Simulation summary

* bare Ru(0001), tetrakis(dimethylamido)hafnium adsorbed on a full inhibitor layer of trimethoxy(propyl)silane (bound by Si(nPr)(OMe)3 → SiC6H15O3* + ½ H2; 1.9 per nm²), 1.57 nm² cell: r2SCAN+rVV10 (remark: not checked against measurements) adsorption energy for molecular (undissociated) adsorption, negative if favourable -0.79 eV
* amorphous SiO2 with 4.1 OH per nm², tetrakis(ethylmethylamido)hafnium adsorbed on a full inhibitor layer of acetic acid (bound by AcOH + OH* → C2H3O2* + H2O; 3.4 per nm²), less one molecule per cell,, 1.45 nm² cell: rev-vdW-DF2//r2SCAN+rVV10 (remark: not checked against measurements; one patch of a glass that a learned potential made; the slab has a lower form) adsorption energy for molecular (undissociated) adsorption, negative if favourable -0.80 eV
* bare W(110) slab, Mo(CO)6 adsorbed on a full inhibitor layer of pyrrole (bound by pyrrole → C4H4N* + ½ H2; 4.7 per nm²), cell footprint 1.48 nm²: rev-vdW-DF2//r2SCAN+rVV10 (remark: not checked against measurements) adsorption energy for molecular (undissociated) adsorption, negative if favourable -0.55 eV
* amorphous Al2O3 with 7.2×10¹⁴ OH/cm², MoO2Cl2 adsorbed on a full inhibitor layer of bis(dimethylamino)dimethylsilane (bound by SiMe2(NMe2)2 + H* → SiC4H12N* + C2H7N; 1.8 per nm²), less one molecule per cell,, cell footprint 1.11 nm²: rev-vdW-DF2//r2SCAN+rVV10 (remark: not checked against measurements; includes a rearrangement of the surface; one patch of a glass that a learned potential made; the slab has a lower form) adsorption energy for molecular (undissociated) adsorption, negative if favourable -1.23 eV
* clean (100) surface of TiN, RuO4 adsorbed on a full inhibitor layer of butanethiol (bound by BuSH → C4H9S* + ½ H2; 5.6 per nm²), less one molecule per cell,, cell footprint 1.78 nm²: optB88-vdW//r2SCAN+rVV10 (remark: not checked against measurements; its electronic state is in doubt; the adsorbed precursor is ionized, so this holds only at about one per cell; the reference layer relaxed to a lower form) adsorption energy for molecular (undissociated) adsorption, negative if favourable -0.88 eV
* a-Si3N4 slab terminated by NH2 (4.3 nm⁻²) and NH (4.3 nm⁻²), tricarbonyl(cycloheptatriene)molybdenum adsorbed on a full inhibitor layer of acetic acid (bound by AcOH + NH2* → C2H3O2* + NH3; 4.3 per nm²), less one molecule per cell,, cell footprint 1.16 nm²: optB88-vdW//r2SCAN+rVV10 (remark: not checked against measurements; one patch of a glass that a learned potential made; the slab has a lower form) adsorption energy for molecular (undissociated) adsorption, negative if favourable -1.06 eV
* amorphous HfO2 with 6.7 OH per nm², trichloro(cyclopentadienyl)hafnium adsorbed, 1.19 nm² cell: r2SCAN+rVV10 (remark: not checked against measurements; one patch of a glass that a learned potential made) adsorption energy for molecular (undissociated) adsorption, negative if favourable -2.40 eV